DFT results

CdSn3Se4 [R-3m], neutral interstitial Cu, relative to the pure elements, supercell of 32 atoms by r2SCAN-L (remark: doubtful: it includes the strain energy of another functional's geometry) → formation energy E_f 1.22 eV
La6SnP2Se3 [P-1], neutral native Se interstitial, relative to the pure elements, supercell of 36 atoms by MACE-MPA-0 (machine-learned potential) → formation energy E_f 0.08 eV
BaOsBiO6 [P312], neutral native O interstitial, relative to the pure elements, supercell of 27 atoms by SevenNet-l3i5 (machine-learned potential) → formation energy E_f 0.54 eV
LaYBi [P4/nmm], neutral Y vacancy, relative to the pure elements, supercell of 24 atoms by vdW-DF3-opt1 (remark: doubtful: it includes the strain energy of another functional's geometry) → formation energy E_f 1.00 eV
MoRhPt [I4mm], neutral Rh-on-Pt antisite, 27-atom cell, from the pure elements by r2SCAN+SOC (remark: doubtful: it includes the strain energy of another functional's geometry) → formation energy E_f 0.20 eV
Ba2GaSnP [P-1], neutral H interstitial, 30-atom cell, from the pure elements by r2SCAN meta-GGA → formation energy E_f 0.31 eV
Fe3Co2Pd4Ni3 [Pmm2], neutral Pd vacancy (site 2 of 4), relative to the pure elements, supercell of 48 atoms by r2SCAN meta-GGA → formation energy E_f 1.96 eV
NaCaCoH6 [F-43m], neutral Na vacancy, relative to the pure elements, supercell of 36 atoms by WC (remark: doubtful: it includes the strain energy of another functional's geometry) → formation energy E_f 3.49 eV
TiSnS2Se2 [P-3m1], neutral S-on-Sn antisite, 54-atom cell, from the pure elements by HSE06+D3(BJ) (remark: doubtful: it includes the strain energy of another functional's geometry) → formation energy E_f 2.50 eV
LuHCl, neutral Cl vacancy in a sheet, relative to the pure elements, supercell of 24 atoms by DFT-LDA (remark: doubtful: it includes the strain energy of another functional's geometry) → formation energy E_f 4.47 eV
La2Pd4As3P [P-4m2], neutral Pd vacancy (site 2 of 3), relative to the pure elements, supercell of 40 atoms by r2SCAN+D3(BJ)-ATM → formation energy E_f 1.14 eV
CoCuAl [P21/m], neutral antisite Cu on the Co sublattice, relative to the pure elements, supercell of 24 atoms by DFT-LDA (remark: doubtful: it includes the strain energy of another functional's geometry) → formation energy E_f -0.25 eV